crystal, space group, method, "E_mix (ref. Cd₂STe and Cd₂SeTe, both P3m1) [meV/atom]"
ordered CdSe₀.₂₅S₀.₂₅Te₀.₅, Pm, PET-MAD-S 1.6 (machine-learned potential), 0.162